[M05-2X] MgAgAlTe3 in Cm, No. 8: calculated energy gap = 3.97 eV
[HSE06] RuCo6Ag3 in P3m1, No. 156, +1.2% uniaxial deformation along [1-100]: calculated energy gap = 0.00 eV
[HSE06+D3(BJ)] C4N5Se3 in P-1, No. 2, under biaxial strain of +2% in the (001) plane, other dimensions fixed: calculated energy gap = 0.00 eV
[WC] Mg6AgGa2 in P-62m, on the lattice of Mg6CuGa2: calculated energy gap = 0.00 eV
[r2SCAN] Sc3NbCo4 in P4/mmm: calculated energy gap = 0.00 eV
[HSE06] Ru7PtNi2 in P3m1: calculated energy gap = 0.00 eV
[PBEsol+DMFT] MnFeCu2Te4 in P-42m, No. 111: calculated energy gap = 0.00 eV
[DD-RSH-CAM] C16H15 in P-1, No. 2, pressure: 0.5 GPa: calculated energy gap = 2.27 eV
[HSE06] Pb4CdSe2Te3 in R3m, No. 160: calculated energy gap = 1.04 eV
[r2SCAN] ilmenite-type zinc metatitanate in R-3, No. 148, +1% strain along the [0001] axis, no transverse cell relaxation: calculated energy gap = 3.45 eV; vs experiment: unstrained ZnTiO3 (R-3): band gap = 3.1 eV
[HSEsol] Na4SrCS in P-6m2, No. 187: calculated energy gap = 0.00 eV
[HSE06] ilmenite-type zinc metasilicate in R-3, No. 148: calculated energy gap = 5.89 eV